Formula & Symmetry & Theory & Density of states N(E) averaged over approximately E$_{F}$ ± 0.4 eV [states/eV per atom] \\
\hline
tetragonal Ir$_{3}$CuAl$_{4}$ & #123 & HSEsol & 0.157 \\